compound	space group	system	method	calculated band gap E_g [eV]
CsKAgBiBr6	F-43m	+2.25% biaxial strain in the (110) plane	HSE06@PBE	1.99
B5P3Sb2	R3m, no. 160	-	PBE0	1.55
HgMnS2	P3m1, no. 156	using the HgZnS2 cell parameters	HSE03	0.85
Mo2STe3	P3m1, no. 156	-	DFT (PBE)	0.22